With DFT-HSE06, we obtain for Cu₃Hg₂Ag in P-3m1 a computed band gap of 0.00 eV.
With DFT-HSE06, we obtain for InScS₂ in P6₃/mmc ((0001) biaxial strain, ε = -1.5%) a computed band gap of 0.94 eV.
With HISS, we obtain for Ti6PdCd in Pm-3 a computed band gap of 0.00 eV.
Calculations on Al₂BeTe₄ in I-4 with WC yield a computed band gap of 1.71 eV.
Calculations on GaAg₂ScS₄ in I-4 with DFT-HSE06 yield a computed band gap of 2.98 eV.
Calculations on Pb₅SSe₂Te₂ in R3m with DFT-r2SCAN yield a computed band gap of 0.82 eV.
With DD-PBE0, we obtain for Au₃Ag₃Fr₂S₄ in P-1 a computed band gap of 2.79 eV.
With DFT-HSE06, we obtain for Zr₂ZnN in R3m (lattice fixed to that of MgZr₂N) a computed band gap of 0.00 eV.
Calculations on TiHf₂GeO₈ in C222 (lattice fixed to that of Hf₂SnGeO₈) with DFT-HSE06 yield a computed band gap of 4.36 eV.
Calculations on famatinite-type Cu₃AsSe₄ with HISS (remark: doubtful) yield a computed band gap of 0.98 eV. As measured, it has a band gap of 0.88 eV (298 K).
With DFT (LDA), we obtain for NbTiZr₂Ge₂ in P-4m2 a computed band gap of 0.00 eV.
With DFT-PBEsol, we obtain for Ag₈AuCu₃ in C2/m a computed band gap of 0.00 eV.
Calculations on Sn₂ZrS₃Se₃ in P3m1 ((0001) biaxial strain, ε∥ = +1%, ε⊥ = 0) with r2SCAN+D3(BJ) yield a computed band gap of 0.89 eV.
With DFT (LDA), we obtain for Al₈NiTi₂ in P4/mmm (lattice fixed to that of Zr₂NiAl₈) a computed band gap of 0.00 eV.
Calculations on GaGeTe in C2/m (+2.25% strain along the [100] axis, no transverse cell relaxation) with PBE0-1/3 yield a computed band gap of 1.51 eV.
With DD-RSH-CAM+SOC, we obtain for InAlTeS₅ in P1 (lattice fixed to that of InGaTeS₅) a computed band gap of 2.94 eV.